Simulation summary

[r²SCAN] Ba3BiPd2O9 in C2/c: states at the Fermi level per eV per atom of its element (Ba 5d) = 0.024, states at the Fermi level per eV per atom of its element (Bi 6s) = 0.49, states at the Fermi level per eV per atom of its element (Bi 6p) = 0.011, states at the Fermi level per eV per atom of its element (Pd 4d) = 0.50, states at the Fermi level per eV per atom of its element (O 2p) = 0.26
[r²SCAN] tetragonal Cu2AgZn2 in No. 127: states at the Fermi level per eV per atom of its element (Cu 3d) = 0.060, states at the Fermi level per eV per atom of its element (Ag 4d) = 0.035, states at the Fermi level per eV per atom of its element (Zn 3d) = 0.006